First-principles data

| Compound | Case | Functional | Magnesium-25 quadrupole coupling constant eQV_zz/h [MHz] | EFG asymmetry (Vxx − Vyy)/Vzz | Atomic spin population (Voronoi partitioning) [electrons] | Site-projected net spin of s character (PAW sphere) [electrons] | Atomic p spin population ρp (PAW sphere) [electrons] | Atomic d spin population ρd (PAW sphere) [electrons] |
|---|---|---|---|---|---|---|---|---|
| 2H-AlN | magnesium-on-aluminum substitution (Mg_Al), charge 0, spin 1/2, about C3v symmetry, nucleus: Mg with 4 N at 1.99 to 2.25 Å, part of the defect, 2.25 Å from the atom with the most spin | DFT-HSE06 | 22.9 | 0.00 | 0.022 | -0.004 | 0.006 | 0.005 |